Simulation summary

| compound | system | theory | remark | harmonic vibrational frequency of the band's lowest mode [cm⁻¹] | harmonic frequency ω of the band's highest-frequency mode [cm⁻¹] |
|---|---|---|---|---|---|
| α-quartz SiO<sub>2</sub>(0001) with a geminal silanol density of 9.7 nm⁻² | band of the bend of OH bonded to Si (3 modes per cell) at the reacting site before the step O-H* + SiMe3(NMe2) → O-SiMe3* + HNMe2, 1.4 nm² supercell | r²SCAN+rVV10 | such values missed their lab check in r2SCAN+rVV10 | 1018 | 1051 |